crystal & symmetry & case & method & remark & result \\
\hline
AgMg2InS4 & Cm & - & TASK & - & theoretical E$_{g}$,dir^TASK − E$_{g}$,fund^TASK 0.03 eV \\
defect chalcopyrite Ga$_{2}$CdTe$_{4}$ & I$\bar{4}$ & - & r2SCAN+rVV10 & - & r2SCAN-BTE κ$_{l}$ ∥ a at 300 K 3.32 W/m-K; lattice thermal cond. κ$_{latt}$ ∥ b (T = 300 K, r2SCAN, Boltzmann eq.) 3.32 W/m-K; phonon thermal conductivity along the c axis at 300 K from r2SCAN Boltzmann transport calculations 3.84 W/m-K; MFP below which phonons contribute 50% of κ$_{lat}$ at 300 K (r²SCAN, BTE) 76.8 nm; directionally averaged lattice thermal conductivity κ$_{l}$ at 300 K for a monoisotopic composition (Peierls–Boltzmann equation, r2SCAN) 3.55 W/m-K; four-phonon scattering fraction for heat-carrying modes at 300 K from the Boltzmann transport equation with r2SCAN 10.1 % \\
Ba$_{2}$HgB$_{2}$O$_{6}$ & Pbcn & - & r2SCAN0 & - & formation energy -2.5 eV/atom \\
Ni$_{4}$Pr$_{8}$O$_{17}$ & C2 & - & r2SCAN+U & 4f levels left out & theoretical band gap 0.3 eV \\
Pt$_{2}$GeO$_{6}$ & Pnnm & - & HSE06 & - & theoretical band gap 2.3 eV \\
Ga$_{2}$MgSiAs$_{4}$ & I$\bar{4}$2m & - & r2SCAN's bands fitted to HSE06's (with spin-orbit coupling) & - & HSE06+SOC band gap of the bands used 1.52 eV \\
Ti5Ta7C8 & R3m & (20-25) surface & r²SCAN & - & specific surface energy 2.4 J m-2 \\
Na2Fe4CrV5O16 & C2221 & - & r2SCAN+U & - & bulk elastic modulus 185 GPa \\